Computed values

Compound, Space group, Case, Method, Remark, Result
amorphous InGaZnO4 (cooled at 270 K/ps), -, "Ga atom (bonded to 5 O; 3.59 Å from the defect) at interstitial H (charge -1; as H on metal; nearest metals Zn at 1.6 Å, In at 1.9 Å, Zn at 2.9 Å, In at 3.1 Å and Ga at 3.2 Å)", r2SCAN meta-GGA, such values missed their lab check; a learned potential made the glass; usually not the lowest form at this charge, NQCC C_Q for Ga-71 -31.3 MHz; asymmetry parameter η of the electric field gradient tensor 0.21
tetragonal (P42/nmc) ZrO2 with La on 12.5% of the cation sites and compensating vacancies on 3.12% of the O sites, -, "clamped to the polar phase's (111) plane at -2% biaxial strain, in its own lowest orientation, one quasi-random Zr28La4O62 cell", r2SCAN+rVV10, "not checked against measurements; the tetragonal cell is distorted, and is tetragonal only on average", tr(ε∞)/3 4.98
"hydroxylated α-Al2O3 substrate, (0001) face, bridging OH site density 15.3 nm⁻²", -, "reaction O-H* + O-AlMe2* → (O)2AlMe* + CH4 (later ligand exchange; following O-H* + AlMe3 → O-AlMe2* + CH4; the grafted Al is bonded to one O and one OH of the surface), 1.37 nm² slab cell", transition-state theory on HSE06-D3(BJ)//r2SCAN+rVV10, r2SCAN+rVV10 missed its lab check on barriers, log10 of k in 1/s for the activated step at a temperature of 100 °C 3.8; log10 of k in 1/s for the activated step at a temperature of 200 °C 5.8; log10 of k in 1/s for the activated step at a temperature of 300 °C 7.0; log10 of k in 1/s for the activated step at a temperature of 400 °C 8.0
α-cristobalite SiO2(101) with 4.9 single silanols per nm², -, "Hf atom (in C13H17HfO4; bonded to O and 6 C, and to 2 O of the surface) of the adsorbed product of the step O-Hf(MeCp)2(OMe)* + O3 → O-Hf(MeCp)(OMe)(MeCpO3)* (earlier: Hf(MeCp)2Me(OMe) binds at O-H and loses Me as CH4), coverage 0.61 per nm²", HSE06 ΔSCF on r2SCAN+rVV10 geometries, "its lab check passed, but had no case like this; its calibration, in a metal, may not carry over; the product may have lower forms; less sure for a transition metal in a compound", hafnium 4f7/2 ionisation energy referred to the adsorbate-free surface's vacuum level after calibration against a single measured line 21.86 eV
dissociation of adsorbed CH3OH into adsorbed CH3O and H on Ru(10-11), -, -, optB88-vdW//rev-vdW-DF2, not checked against measurements, ΔrE for separately adsorbed species -0.89 eV
monoclinic Hf0.75Zr0.25O2 (P21/c) with uncompensated O vacancies on 4.69% of O sites, -, "cell and ions relaxed to zero stress, single Hf24Zr8O61 SQS cell", r2SCAN+rVV10, -, density 9.086 g/cm^3; effective polar phonon frequency 354 cm^-1
Ti at the Σ13 (431)[-111] symmetric tilt grain boundary in fcc Cu, -, one solute atom per 0.98 nm², r2SCAN meta-GGA, this method missed its lab check, "E_seg,min (from a bulk Cu substitutional site, negative if bound) -0.64 eV"
Ir(acac) adsorbed on Ir(211), -, acac: acetylacetonate, r2SCAN+rVV10//rev-vdW-DF2, the same calculation in rev-vdW-DF2 missed its lab check, "formation energy ΔEf with respect to solid iridium and gaseous CH4, H2O and H2 4.14 eV"
a-HfO2 with an OH site density of 6.7 sites/nm², -, "methoxo(methyl)bis(methylcyclopentadienyl)hafnium adsorbed on a full inhibitor layer of butylphosphonic acid (bound by BuPO3H2 + OH* → PC4H10O3* + H2O; 3.3 per nm²), less one molecule per cell,, lateral cell area: 1.19 nm²", r2SCAN+rVV10, not checked against measurements; one patch of a glass that a learned potential made, "adsorption energy for molecular (undissociated) adsorption, negative if favorable -1.16 eV"
polar o-ZrO2 with 6.25% of the cations replaced by La and 1.56% of the O sites left vacant as compensation, -, "(001) film, -1% biaxial strain, one Zr30La2O63 SQS", DFT (PBEsol), not checked against measurements, "mean static dielectric constant at fixed strain 26.7; κ along the surface normal of the film (static, fixed strain) 29.6; tr(ε∞)/3 5.47; static dielectric constant for E ∥ a (long axis), clamped cell 22.7; ε22(0), electronic plus ionic, at fixed strain 27.8; static dielectric constant along the polar c axis at fixed strain 29.6"
conversion of adsorbed BH3 and adsorbed fluorine into adsorbed BH2 and adsorbed HF on W(110), -, -, RPBE//rev-vdW-DF2, not checked against measurements, ΔrE for separately adsorbed species 1.19 eV
"CHC(ads) layer on TiSi(210) (Si-term., b < c < a)", -, simulation cell of 0.97 nm² in the surface plane, r2SCAN+rVV10//rev-vdW-DF2, not checked against measurements; the surface itself rearranges; lies above a mixture of thinner and denser layers in rev-vdW-DF2, "adlayer formation energy per adsorbate at 5.1/nm², with gaseous CH4 and H2 as reference states 3.38 eV"
cubic diamond (carbon), -, "monovacancy (VC), charge +1, spin 1/2, about C2v symmetry, nucleus: C with 4 C at 1.48 to 1.55 Å, 1.48 Å from the atom with the most spin, mean of 2 alike", HSE06 hybrid DFT, -, carbon-13 contact hyperfine coupling -12.7 MHz; ¹³C anisotropic hyperfine parameter b (A∥ = a + 2b) 2.09 MHz; net spin within the atom's Voronoi cell 0.004 electrons; net s-electron spin within the atom's projector augmented-wave sphere -0.002 electrons; p contribution to the site's PAW-sphere spin magnetisation -0.007 electrons
gas-phase reaction RuCl3 + SiH4 → RuHCl2 + SiH3Cl, -, -, ωB97M-V//PBE0-D3(BJ), "not checked against measurements; unsure, as CCSD(T) disagrees; the reactants first form a complex; oxidative addition wasn't searched", "enthalpy of activation at 298 K (one step, relative to separated reactants) -14.5 kJ/mol; one-step free-energy barrier at T = 298 K and p = 1 bar, measured from the isolated reactants 28 kJ/mol; one-step free-energy barrier at T = 500 K and p = 1 bar, measured from the isolated reactants 57 kJ/mol; one-step free-energy barrier at T = 700 K and p = 1 bar, measured from the isolated reactants 86 kJ/mol"
Rh, Fm-3m, "free-standing 2.29 nm thick (110) film, 17 atomic layers", r2SCAN meta-GGA, "magnetic here, unlike the bulk, perhaps spuriously; functionals differ widely on its moments", maximum atomic magnetic moment 0.77 Bohr magnetons; minimum local magnetic moment (negative if antiparallel to the largest) -0.02 Bohr magnetons; summed site magnetic moments Σm_i per 17-atom cell 2.56 Bohr magnetons
"aqueous conversion of [Ni(SO4)(OH)(H2O)4]⁻ (octahedral, triplet, ligand bound by 1 sulfuryl O) to [Ni(SO4)(OH)(H2O)3]⁻ (square pyramidal, triplet, ligand bound by 1 sulfuryl O)", -, "balanced by liquid water; ligand, in any protonation state: sulfate", LC-ωPBE-D3(BJ)/SMD//B3LYP-D4 with no outer waters, not checked against measurements, ΔG° at 25 °C 1.2 kJ/mol
the gas-phase dissociation VOCl2 → VCl2 + O, -, -, ωB97M-V//ωB97X-D3(BJ), "not checked against measurements; unsure, as CCSD(T) disagrees", bond dissociation energy (BDE) at 0 K 5.47 eV
Σ73 (11 5 0)[001] symmetric tilt grain boundary in bcc Mo, -, -, r2SCAN meta-GGA, this method missed its lab check, excess energy of the grain boundary per unit area 2.308 J m⁻²; interfacial excess volume per unit area 0.28 Å
electron-impact cracking of RhOI gas to RhO⁺ + I + 2e⁻, -, -, PBE0-D3(BJ)//ωB97X-D3(BJ), not checked against measurements, 0 K thermochemical threshold energy 11.07 eV
H–Si(111) (one Si–H bond per top-layer atom), -, "C atom (in C5H3F6O2; bonded to 3 F and C; one of 2 alike) of reacted hexafluoroacetylacetone (enol) (turned into C5H3F6O2 (with H from the slab, on Si)), θ = 0.87 nm⁻²", r2SCAN on r2SCAN+rVV10 geometries, other products may be lower, Q_Bader of C (ground state) 1.87 e
electron-impact cracking of ZnCl2(PH3) gas to ZnCl(PH3)⁺ + Cl + 2e⁻, -, -, B2GP-PLYP-D3(BJ)//ωB97X-D3(BJ), not checked against measurements, 0 K thermochemical threshold energy 10.60 eV
"aqueous-phase Si–F bond scission by water, assisted by HF, in a Si(OSiH3)(OH)2–F cluster representing fluorinated SiO2", -, "explicit solvation by 3 further H2O, 1 mol dm⁻³ etchant, associative mechanism as an alternative to the lowest route found", PBE0-D3(BJ)/SMD//B3LYP-D4, this method missed its lab check, activation free energy at 25 °C (largest rise from the reactants or any earlier minimum) 80.5 kJ/mol
tetragonal (P42/nmc) HfO2 with Ca on 3.12% of the cation sites and compensating vacancies on 1.56% of the O sites, -, "clamped to the polar phase's (111) plane at +2% biaxial strain, in its own lowest orientation, one quasi-random Hf31CaO63 cell", DFT (PBEsol), "not checked against measurements; the tetragonal cell is distorted, and is tetragonal only on average", pseudocubic short-axis length 5.083 Å; intermediate pseudo-cubic cell parameter 5.100 Å; length of the longest pseudocubic cell edge 5.193 Å
gas-phase addition reaction of VOCl3 with H2O giving V(OH)2Cl3, -, -, ωB97X-D3(BJ), -, "ΔS‡(298 K, 1 bar) relative to separated reactants on the singlet surface -147.4 J/(mol K); zero-point energy correction to the activation enthalpy from separated reactants (singlet pathway) -0.9 kJ/mol"
"layered hexagonal (held flat) GaN with Sc on 16.7% of the cation sites, with the dopants confined to every second basal plane", -, "stress-free, Ga40Sc8N48 cell", DFT-LDA, not checked against measurements, total energy relative to the wurtzite structure 332.7 meV per formula unit
electron-impact ion-pair formation from gas-phase CH2Br giving CH2⁺ and Br⁻, -, -, B2GP-PLYP-D3(BJ)//ωB97X-D3(BJ), not checked against measurements, 0 K thermochemical threshold energy 10.35 eV
MoO(OH)* dissociation to MoO2* and H* on the Mo/N termination of β-Mo2N(001), -, -, harmonic transition-state theory on r2SCAN+rVV10//rev-vdW-DF2, the same calculation in rev-vdW-DF2 missed its lab check on barriers, "log10 of the forward rate constant in s⁻¹ at 200 °C 3.2; log10 of the forward rate constant in s⁻¹ at 300 °C 4.8; log10 of the forward rate constant in s⁻¹ at 400 °C 5.9; log10 of the reverse rate coefficient in s⁻¹ per surface site at 300 °C, for unit coverages of the reacting species -0.6"
B-doped wurtzite GaN with B on 20.8% of cation sites, -, "zero stress, one Ga38B10N48 special quasirandom structure (SQS), single-domain", r2SCAN+rVV10, not checked against measurements; functionals disagree widely, piezoelectric stress constant e33 0.08 C/m2
magnesium oxide (MgO), Fm-3m, "cerium on the magnesium site (CeMg), q = +2, n_def = 1 × 10²⁰ cm⁻³, no scattering by free carriers", HSE06 (partly with r2SCAN force constants) + T-matrix and Boltzmann transport, the same calculation in r2SCAN missed its lab check on dopants that give free carriers; the defect's scattering is probably a little low, phonon thermal conductivity at 300 K with defect-induced force-constant changes but no mass difference 42.0 W m⁻¹ K⁻¹
reaction Ni(acac)2* → Ni(CH3C(O)CC(CH3)O)(acac)* + H* on Al/Ni-terminated NiAl(110) precovered with 21.9 Ni per nm², -, "1.64 nm² cell, acac: acetylacetonate", r2SCAN+rVV10//rev-vdW-DF2, the same calculation in rev-vdW-DF2 missed its lab check on clean surfaces' barriers; the surface itself rearranges; may include the slab's own magnetism; the program warned about an electronic state; it binds differently on the clean surface, "ΔΔE_TS (covered − clean, each vs. gas phase) -2.25 eV"
short-circuited Ru(0001)/Pca2_1-ZrO2(111)/Ru(0001) heterostructure, -, "t = 6 cation layers, hcp Ru strained to film, monodomain, abrupt interfaces, P = 0 for cubic fluorite", RPBE on r2SCAN+rVV10 geometries, the same calculation in HSE06 missed its lab check, electron injection barrier at the electrode from which the polarization points away 1.44 eV; electron barrier Φe at the interface with positive bound polarization charge 1.64 eV; Schottky barrier for holes ΦBp (P away from the contact) 2.47 eV; hole injection barrier at the electrode to which the polarization points 2.27 eV
Al1 Cu1, C2/m, "0.2 at.% excess Cu, monoclinic angle β = 125°", r2SCAN + transition-state theory with r2SCAN vibrations, this method missed its lab check on diffusion in compounds; leaves out a mechanism that could be faster; a lower path may exist, "Ea of Al net-transport diffusivity (not tracer) at 300 °C, ∥ c 1.78 eV; log₁₀ of the c-axis Al diffusivity for net mass transport (not the tracer diffusivity) in cm²/s at 100 °C -26.1; log₁₀ of the c-axis Al diffusivity for net mass transport (not the tracer diffusivity) in cm²/s at 300 °C -17.7; log₁₀ of the c-axis Al diffusivity for net mass transport (not the tracer diffusivity) in cm²/s at 400 °C -15.4; c-axis diffusion prefactor D0 for net mass transport of Al (non-tracer) 0.008 cm²/s; ΔV* for Al diffusion ∥ c (net transport, not tracer) 0.90 atomic volumes"